Within r2SCAN with semicore states, an O atom (bonded to 2 In and 2 Zn at 1.97 to 2.19 Å) in amorphous In-Ga-Zn oxide (In:Ga:Zn = 5:1:3) (defect-free, quenched sample 5) (remark: such values missed their lab check; a learned potential made the glass) is found to have an oxygen-17 quadrupolar coupling C_Q of 2.82 MHz.
the second intermediate in the aqueous cleavage of the Si-C bond of SiF3-CH2Cl (a cluster model of a low-k film, as made or after a plasma) by F⁻ (3 further explicit waters, etchant at 1 mol/L, associative path; at this point: adduct) was studied in B3LYP-D4/C-PCM, where its Si–C distance to the leaving group equals 1.946 Å, its Si–O distance to the incoming group equals 1.941 Å and its angle between the newly formed bond and the leaving-group bond equals 93 degrees.
A Zn atom (bonded to 4 O; 3.81 Å from the defect) at an O vacancy holding one H (charge +1; as H on metal; the missing O was bonded to 2 In and 1 Zn; nearest metals Zn at 2.0 Å, In at 2.1 Å, In at 2.5 Å, Zn at 2.8 Å and Zn at 3.2 Å) in a-In-Zn-O (cation ratio In:Zn = 1:5) was studied in HSE06 on r2SCAN geometries (remark: such values missed their lab check; a learned potential made the glass; the sign means little, as η is near 1), where its C_Q (e²qQ/h) of ⁶⁷Zn equals -25.3 MHz.
The reaction NH2(surface) + HF(g) → F(surface) + NH3(g) on β-Si3N4(10-10) with 4.5 NH2 and 4.5 NH per nm², after replacing 0.8 NH2 per nm² by F (1.32 nm² supercell) was studied in rev-vdW-DF2//r2SCAN+rVV10 (remark: not checked against measurements), where its mean ΔE_rxn from zero up to this coverage equals -1.06 eV.